WMoPtAl (F-43m) by EAM (force field) => lowest optical phonon at the zone centre (negative if imaginary) 127.5 cm⁻¹